1. a-HfO2 slab with 6.7 surface OH per nm², reaction HfCpCl3 → Hf(C5H5)Cl2* + Cl* (HfCpCl3 = trichloro(cyclopentadienyl)hafnium), 1.19 nm² supercell: r²SCAN+rVV10 (remark: one patch of a glass that a learned potential made) transition-state Bader charge of the reacting O atom -1.30 e, transition-state Bader charge of the reacting Cl atom -0.78 e
2. a-SiO2 slab with 4.1 surface OH per nm², reaction O-H* + MoOCl4 → O-MoOCl3* + HCl at a full inhibitor layer of (dimethylamino)trimethylsilane (bound by SiMe3(NMe2) + H* → SiC3H9* + C2H7N; 2.8 per nm²), 1.45 nm² supercell: r²SCAN+rVV10 (remark: one patch of a glass that a learned potential made; the slab has a lower form) transition-state Bader charge of the reacting O atom -1.42 e, transition-state Bader charge of the reacting H atom 0.58 e, transition-state Bader charge of the reacting Mo atom 2.40 e, transition-state Bader charge of the reacting Cl atom -0.59 e
3. bare monoclinic ZrO2(-111), etch step *Zr + *OH + HBr(g) → *Zr-Br + H2O(g) (HBr turning OH into H2O; once the site has reacted with 1 HBr), 1.33 nm² cell: r²SCAN+rVV10 transition-state Bader charge of the reacting O atom -1.26 e, transition-state Bader charge of the reacting Br atom -0.26 e, transition-state Bader charge of the reacting H atom 0.26 e
4. a-Al2O3 slab with 7.2 surface OH per nm², reaction O-H* + MoO2Cl2 → O-MoO2Cl* + HCl at a full inhibitor layer of butylamine (bound by BuNH2 + OH* → C4H10N* + H2O; 3.6 per nm²), 1.11 nm² supercell: r²SCAN+rVV10 (remark: an unconfirmed saddle; one patch of a glass that a learned potential made; the slab has a lower form) transition-state Bader charge of the reacting O atom -1.33 e, transition-state Bader charge of the reacting H atom 0.54 e, transition-state Bader charge of the reacting Mo atom 2.55 e, transition-state Bader charge of the reacting Cl atom -0.63 e